{"compound": "Ta2CrIr intermetallic", "space_group": "P4/mmm", "method": "PBEsol", "cell volume per atom [Å^3/atom]": 15.1}